DFT results

Formula  Symmetry  Case  Functional  Remark  Result  measured
ilmenite-type zinc metatitanate  R-3  -  rigid-ion Morse (force field)  -  shear modulus (VRH average) 72.74 GPa; polycrystalline Young's modulus (Hill) 190.4 GPa; C11 330.1 GPa; C12 130.7 GPa; C13 78.29 GPa; C33 277.1 GPa  -
TiNb5  C2/m  -  HSE06 hybrid DFT  -  electronic density of states near the Fermi level (within about 0.4 eV) 1.139 states/eV per atom  -
NaAgGa2Te4  I-4  -  HSE06 hybrid DFT  doubtful: the cell and its end members may not have kept one structure  ΔE_mix vs. I-42d AgGaTe2 and I-42d NaGaTe2 19.93 meV/atom  -
ordered Hg0.75Cd0.25Te  Pc  -  HSE06 hybrid DFT  -  computed bandgap 0.24 eV  -
Hg3SeTe2  I-4m2  (100) surface plane, 6.8 Å thick  PBEsol+D3  -  E_vac − E_CBM 4.14 eV  -
gallium(II) sulfide  Cm  -  HSE06+D3(BJ)  -  computed bandgap 2.17 eV  GaS (P63/mmc): band gap 2.5 eV
Pd20Te7  R-3  Br substituting for Te (12-fold site), 1 in 14  DFT (PBEsol)  -  electronic density of states near the Fermi level (within about 0.4 eV) 0.462 states/eV per atom  -
Zr4NbNi5Sn5  R3m  Cd replacing Sn (Cd_Sn) (site 5 of 5), 1/15 substitution  BEEF-vdW  -  electronic density of states near the Fermi level (within about 0.4 eV) 0.292 states/eV per atom  -
Cu2CdHfS4  Fmm2  -  HSE06 hybrid DFT  -  lattice parameter along the a axis 7.969 Å; lattice parameter b 7.973 Å; unit-cell edge length c 10.81 Å; volumetric mass density 5.281 g/cm³; mean NN distance 2.381 Å; average distance between Hf and its 4 nearest neighbours 2.396 Å  -
ordered BaZr0.5Ti0.5N2  P4mm  neutral Zr-on-Ba antisite defect (Zr_Ba) (14-fold site), supercell of 32 atoms  optPBE-vdW  doubtful: the moment doesn't fit the electron count, so bands are partly filled on this k-mesh  computed largest energy gap near the Fermi level 0.949 eV; computed energy of the lowest unoccupied state relative to the highest occupied state 0.000 eV  -
TaW  Fd-3m  (311) surface plane, 7.7 Å thick  DFT (PBEsol)  -  electron work function 4.11 eV  -
Rb2BaO2  C2/m  N substituting for O, 1 in 14  HSE06 hybrid DFT  doubtful: it includes the strain energy of another functional's geometry  substitution energy 4.77 eV  -
SrRu2BGe2  P4/mmm  neutral C in an interstitial position (C_i), 24-site supercell, all Δμ = 0 relative to the elemental phases  DFT (PBEsol)  -  formation energy 1.88 eV  -
ordered Mg0.5Zn0.25Cd0.25S0.75Se0.25  Amm2  -  DFT (PBEsol)  -  ΔEf -0.99 eV atom⁻¹  -
Nb5Se4  I4/m  (001) surface plane, 5.1 Å thick  MS0  doubtful  electronic density of states near the Fermi level (within about 0.2 eV) 0.560 states/eV per atom  -
TiNi2Al  Fm-3m  (110) surface, 6.2 Å film  DFT (PBEsol)  -  electron work function 4.25 eV  -
MgZn2CrN4  Pmn21  Ga replacing Zn (Ga_Zn), 1/8 substitution  r2SCAN meta-GGA  -  lattice parameter along the a axis 6.452 Å; lattice parameter b 5.505 Å; unit-cell edge length c 5.191 Å; average bond length at the dopant site (4 nearest neighbors) 1.942 Å; change in average atomic volume 0.070 %  -
TiZr2TaSe8  C2/m  Br replacing Se (Br_Se) (site 1 of 4), 1/16 substitution  r2SCAN meta-GGA  -  electronic density of states near the Fermi level (within about 0.4 eV) 0.294 states/eV per atom  -
La2PdNi3As4  P-4m2  -  r2SCAN meta-GGA  -  average volume per atom 17.7 Å^3/atom  -
Ca2PtAu  P21/m  -  SevenNet-l3i5 (machine-learned potential)  -  ΔEf -0.87 eV atom⁻¹  -
Mg2AgInTe4  I-42m  Ga substituting for In, 1 in 4  OFR2  -  substitution energy 0.17 eV  -
BaMo2F8  Immm  (010) surface plane, 8.3 Å thick  DFT (PBEsol)  not the ground state  largest single-site spin moment (m_max) 1.850 Bohr magnetons  -
BeZn3S2Se2  Cmm2  neutral Zn vacancy (site 2 of 2), 32-atom cell  r2SCAN+D3(BJ)-ATM  doubtful: the moment doesn't fit the electron count, so bands are partly filled on this k-mesh  M_tot per cell 0.889 Bohr magnetons; largest single-site spin moment (m_max) 0.145 Bohr magnetons  -
ordered Pt2AgSe3.5S0.5  C2  two widely spaced dopants  DFT (PBEsol)  -  electronic density of states near the Fermi level (within about 0.4 eV) 0.449 states/eV per atom; binding energy Eb of the defect pair (negative for attraction) 0.043 eV  -
dinickel boride  I4/mcm  In replacing B (In_B), 1/8 substitution  HSE06 hybrid DFT  -  electronic density of states near the Fermi level (within about 0.4 eV) 0.386 states/eV per atom  -
TiNbNi  Ima2  (010) surface, 9.1 Å film  DFT (PBEsol)  -  surface formation energy 2.53 J m⁻²  -
MoRuCoAl9  R3  -  r2SCAN+rVV10  -  largest single-site spin moment (m_max) 1.362 Bohr magnetons  -
Ni3Ga2Al  P4/mmm  (110) surface, 6.1 Å film  HSE12  -  electronic density of states near the Fermi level (within about 0.2 eV) 0.377 states/eV per atom  -
Mg2PtAl  P63/mmc  (11-20) surface plane, 10.9 Å thick  optPBE-vdW  doubtful: it includes the strain energy of another functional's geometry  surface formation energy 1.26 J m⁻²  -
HfZr2Ru3  P4/mmm  Nb replacing Hf (Nb_Hf), 1/4 substitution  DFT (PBEsol)  -  substitution energy 1.21 eV  -
ordered InP0.75As0.25  Pmm2  Sn replacing As (Sn_As), 1/4 substitution  DFT (PBEsol)  -  substitution energy 1.49 eV  -
ordered Sr0.5Ca0.5Si0.25Ge0.75N  Pm  -  DFT-LDA  doubtful: it includes the strain energy of another functional's geometry  ΔE_mix vs. P21/m SrCaGe2N2 and P21/m SrCaSi2N2 1.989 meV/atom  -